First-principles data

Compound, Case, Functional, Remark, Result
amorphous HfO2 with 6.7 OH/nm² after adsorption of 3.3 HCl/nm², "reaction HCl(g) → HCl(surface, split or whole), 1.20 nm² surface cell", r2SCAN+rVV10, "not checked against measurements; a rebuilt layer, which a real surface needn't reach; one patch of a glass that a learned potential made", "integral reaction energy at this coverage, averaged from zero coverage -1.49 eV; interval-averaged reaction energy (coverage from 1.7/nm² to the current coverage) -1.40 eV"
"Al(110) surface carrying 1.1 adsorbed nitrogen atoms per nm², with no termination before adsorption", "reaction N(g) → N(surface), 0.90 nm² surface cell", r2SCAN+rVV10, this method missed its lab check, "integral reaction energy at this coverage, averaged from zero coverage -6.17 eV"